Computed values

* one adsorbed palladium atom on a dimerized Si(100)-(2×1) surface whose dimer atoms each carry a single hydrogen atom, including any reaction with the surface: PBEsol (remark: the same calculation in r2SCAN+rVV10 missed its lab check; an atom lies within the surface; it reacts with the surface, and a lower structure may well be missing) energy required to remove the adatom from the surface to vacuum as a free atom 4.35 eV
* a single Mg adatom on bare θ-TaN(0001), ending in Ta, unreacted with the surface: PBEsol (remark: the same calculation in r2SCAN+rVV10 missed its lab check) energy required to remove the adatom from the surface to vacuum as a free atom 2.41 eV
* isolated Bi adatom on Mo(110) with a 0.5 ML (2×1) overlayer of O occupying threefold hollow sites, unreacted with the surface: PBEsol (remark: the same calculation in r2SCAN+rVV10 missed its lab check) energy required to remove the adatom from the surface to vacuum as a free atom 3.27 eV
* single magnesium adatom on a bare NiAl(110) surface, unreacted with the surface: r²SCAN+rVV10 (remark: this method missed its lab check) energy required to remove the adatom from the surface to vacuum as a free atom 2.05 eV
* single silver adatom on a bare RuAl(110) surface, unreacted with the surface: RPBE (remark: the same calculation in r2SCAN+rVV10 missed its lab check) energy required to remove the adatom from the surface to vacuum as a free atom 2.00 eV
* a single Mn adatom on monolayer MoSe2, unreacted with the surface: PBEsol (remark: the same calculation in r2SCAN+rVV10 missed its lab check) energy required to remove the adatom from the surface to vacuum as a free atom 1.10 eV
* lone Nb adatom on TiN(111) with a complete NH adlayer where the next N atoms would sit, unreacted with the surface: r²SCAN+rVV10 (remark: this method missed its lab check; rests on an intact structure that is metastable against reacting with the surface; an idealized termination) energy required to remove the adatom from the surface to vacuum as a free atom 4.40 eV
* isolated iron adatom supported on monolayer hexagonal BN, unreacted with the surface: r²SCAN+rVV10 (remark: this method missed its lab check) energy required to remove the adatom from the surface to vacuum as a free atom 0.39 eV
* a single Cu adatom on bare Ge(100), with buckled dimers (p(2×2)), unreacted with the surface: PBEsol (remark: the same calculation in r2SCAN+rVV10 missed its lab check; an atom lies within the surface) energy required to remove the adatom from the surface to vacuum as a free atom 3.59 eV
* a single Co adatom on hydroxylated monoclinic HfO2(-111), with 2.3 terminal OH and 2.3 bridging OH per nm², unreacted with the surface: rev-vdW-DF2 (remark: the same calculation in r2SCAN+rVV10 missed its lab check) energy required to remove the adatom from the surface to vacuum as a free atom 2.41 eV
* a single Nb adatom on bare β-Si3N4(0001), unreacted with the surface: HSE06+D3(BJ)//r²SCAN+rVV10 (remark: the same calculation in r2SCAN+rVV10 missed its lab check; rests on an intact structure that is metastable against reacting with the surface; the surface is metastable, as it has a lower form) energy required to remove the adatom from the surface to vacuum as a free atom 6.94 eV
* a single Mg adatom on monolayer 1T-PtSe2, unreacted with the surface: r²SCAN+rVV10 (remark: this method missed its lab check) energy required to remove the adatom from the surface to vacuum as a free atom 0.99 eV